{"formula": "YPS", "sg": "P2₁/m, #11", "xc": "HSE06", "computed direct gap Eg^dir [eV]": 7.21}
{"formula": "Ni2V4O9", "sg": "P-3c1", "case": "(01-12) surface", "xc": "r2SCAN+rVV10", "specific surface energy [J m-2]": 1.49}
{"formula": "zinc metagermanate", "sg": "C2/c, #15", "xc": "HSE06", "computed energy gap [eV]": 3.87}
{"formula": "FeCrTeO₆", "sg": "P4₂nm, #102", "xc": "r2SCAN", "magnetization M [μB/atom]": 0.22}